MS-PBEl gives monoclinic Ga2Al4PNAs4 [Cm] (remark: doubtful) a hole effective mass (harmonic mean over directions) of 0.238 mₑ.
PBEsol gives rhombohedral Y2CS [R3m] (under biaxial strain of -2.25% in the (11-20) plane) a volume per atom of 18 Å3/atom.
GW (G0W0@HSE06) predicts that orthorhombic ordered Ga0.6Al0.4As0.2Sb0.8 [Imm2] (+1.5% [010] uniaxial strain) has a computed smallest direct gap of 1.105 eV.
PET-OMAD-S (machine-learned potential) predicts that trigonal MgZn5Se6 [P3m1] has a stiffness matrix element C44 of 20.14 GPa, a Hill-averaged Poisson ratio of 0.317, an isotropic aggregate V_P of 4.303 km s⁻¹, a transverse wave speed c_T in a polycrystalline solid of 2.229 km s⁻¹ and a Debye temperature from elastic constants of 261.4 K.